compound & space group & system & theory & result \\
\hline
Al6 Cu1 Ni1 Pt2 & No. 156 & - & EAM (force field) & cell volume per atom 15.8 Å³ per atom \\
Ni9 Sc2 V1 & No. 123 & Zr substitutional on vanadium (Zr(V)), site fraction 1/4 & DFT-r2SCAN & cell parameter a 3.630 Å; length of lattice vector c 10.93 Å; average of the 12 shortest interatomic distances from the doping site 2.587 Å; change in cell volume per atom 1.428 % \\
Mg4TiIn & Amm2 & - & DFT-r2SCAN & average nearest-neighbor distance around Mg (CN = 12) 3.129 Å \\
B8 magnesium telluride & - & Re substitutional on Mg (Re(Mg)), site fraction 1/18 & DFT-HSE06 & calculated E_LUMO − E_HOMO 0.790 eV; total spin magnetic moment of the cell 1 μ_B; highest spin magnetic moment among all atomic sites 0.950 μ_B \\